- Ga dangling bond (backed by two As and one O) with added OH near the interface of Al2O3 on cation-terminated In0.5Ga0.5As(001), 0.3 Å inside In0.5Ga0.5As from interface 2, where its bottom cation-terminated (001) surface meets Al2O3: HISS (remark: one site in one model; the site was built around H, so may be tight; a lower structure may be missing; the passivant also bonds to other atoms; not checked against measurements) binding energy (positive if bound) relative to a free OH radical (charge 0 before and after) 4.52 eV, binding energy (positive if bound) relative to a free OH radical (Fermi level at the VBM of In0.5Ga0.5As) 3.12 eV, binding energy (positive if bound) relative to a free OH radical (Fermi level at mid-gap of In0.5Ga0.5As) 3.54 eV, binding energy (positive if bound) relative to a free OH radical (Fermi level at the CBM of In0.5Ga0.5As) 3.96 eV